DFT results

[DFT-HSE06] S2Cl2 (Fdd2): theoretical least direct gap = 3.82 eV, theoretical band gap with spin-orbit coupling = 3.77 eV
[DFT-r2SCAN] intermetallic La3Pd2In9 (Immm): plasma frequency = 3.07 eV, rms Fermi velocity = 4.98 ×10⁵ m/s, resistivity times mean free path = 27.7 ×10⁻¹⁶ Ω m², lowest plasma frequency = 2.19 eV, highest plasma frequency = 3.57 eV, resistivity times mean free path along best axis = 21.1 ×10⁻¹⁶ Ω m²
[r2SCAN+rVV10] SrGdAgTe3 (strontium gadolinium silver telluride) (Cmcm): mean Bader basin volume (Ag) = 22.1 Å³, mean Bader basin volume (Sr) = 20.8 Å³, mean Bader basin volume (Gd) = 18.6 Å³, mean Bader basin volume (Te) = 41.3 Å³
[DFT-r2SCAN] Nb4Co2N (niobium cobalt nitride) (Fd-3m): quadrupole coupling size (N) = 0.037 MHz, highest NQR line (N) = 0.027 MHz
[DFT-r2SCAN] intermetallic Pt6ZnGa (P4/mmm): states at Fermi level with spin-orbit coupling = 0.78 per eV per atom
[DFT-r2SCAN] intermetallic TiPt2Al2 (Pmmn): states at the Fermi level = 0.46 per eV per atom
[r2SCAN + spin-orbit coupling] NaLi2AsSe4 (I-42m): valence split off energy = 0.21 eV, valence spin splitting = 21 meV, valence spin splitting coefficient α = 0.26 eV Å, conduction spin splitting = 0.00 meV
[DFT-r2SCAN] Rh5IrB4 (rhodium iridium boride) (C2/m): interband ε2 (0.5 eV) = 80, interband ε2 (0.75 eV) = 42, interband ε2 (1 eV) = 25, interband ε2 (1.25 eV) = 23, interband ε2 (1.5 eV) = 23, interband ε2 (2 eV) = 16
[r2SCAN+U] CuPdRh2O6 (copper palladium rhodium oxide) (Cmmm): site moments (Cu) = 0.67 μB, site moments (Pd) = 0.11 μB, site moments (Rh) = 0.36 μB
[DFT-r2SCAN] TiNi2Zn (Fm-3m): permittivity at 633 nm (ε1) = 13, permittivity at 633 nm (ε2) = 23
[DFT-r2SCAN] intermetallic Sr2NiAuSn4 (Amm2): interband ε2 (0.5 eV) = 40, interband ε2 (0.75 eV) = 28, interband ε2 (1 eV) = 18, interband ε2 (1.25 eV) = 15, interband ε2 (1.5 eV) = 15, interband ε2 (2 eV) = 15
[r2SCAN+rVV10] C4H14Cl2N2Pd (P21/c): formation energy = -0.3 eV/atom
[DFT-r2SCAN] BaCePt2As2 (P-3m1): nearest neighbours (Pt–As) = 2.51 Å, nearest neighbours (Ce–Pt) = 3.15 Å, nearest neighbours (Ba–As) = 3.42 Å
[DFT-r2SCAN] intermetallic V8Ga (Fmmm): volume = 14 Å³/atom
[DFT-r2SCAN] tribasic barium phosphate (P21/c): shear modulus = 11.8 GPa, Young's modulus = 31.2 GPa, Poisson ratio = 0.32, density = 3.82 g/cm³, hydrostatic bulk modulus = 21.2 GPa, universal anisotropy index = 5.6; vs measured: Ba3(PO4)2 (R-3m): density = 5.25 g/cm³
[DFT-r2SCAN] intermetallic Y2Ni2Pd (Immm): absorption of a small sphere in water (400 to 700 nm) = 16 μm²/μm³, absorption of a small sphere in water (700 to 1350 nm) = 5.9 μm²/μm³
[r2SCAN+U] LiCrGe2O6 (C2/c): quadrupole coupling size (Cr) = 6.72 MHz, highest NQR line (Cr) = 3.64 MHz, field gradient Vzz (Ge) = -5.73 ×10²¹ V/m², field gradient's asymmetry (Ge) = 0.67, quadrupole coupling size (Ge) = 27.1 MHz, highest NQR line (Ge) = 4.36 MHz
[DFT-r2SCAN] intermetallic Sc4MgIr5 (P4/mmm): mean Bader basin volume (Sc) = 9.3 Å³, mean Bader basin volume (Mg) = 5.0 Å³, mean Bader basin volume (Ir) = 23.9 Å³
[DFT-r2SCAN] intermetallic Y2NiPd (Pmn21): unscreened plasma energy of free electrons = 3.64 eV, least unscreened plasma energy over polarisations = 2.95 eV, lowest plasmon = 12.01 eV, plasmonic quality −ε1/ε2 at 633 nm = 0.16, sunlight absorbed by an opaque piece = 41 %, daylight through a 10 nm film = 26 %
[r2SCAN+rVV10] LaSnOSe2 (P4/nmm): states at the Fermi level = 0.16 per eV per atom
[DFT-r2SCAN] intermetallic Pd3Pt3Al2 (Pmmm): states at the Fermi level = 0.81 per eV per atom
[DFT-r2SCAN] Pd6BiSb (palladium bismuth antimonide) (Pmma): formation energy = -0.3 eV/atom
[DFT-r2SCAN] YCo3B2 (yttrium cobalt boride) (P6/mmm): absorption of a small sphere in water (400 to 700 nm) = 16 μm²/μm³, absorption of a small sphere in water (700 to 1350 nm) = 4.7 μm²/μm³
[DFT-HSE06] Na2AgInF6 (sodium silver indium fluoride) (R3): theoretical least direct gap = 4.09 eV, theoretical band gap with spin-orbit coupling = 3.98 eV